Compound; Symmetry; Functional; Remark; Result
CdTaNO2; No. 99; PBEsol; -; cell volume per atom 12.9 Å³/atom
Hf2ZrSiS8; No. 111; GAM; doubtful; hole effective mass mh* harmonically averaged over directions 1.366 m_e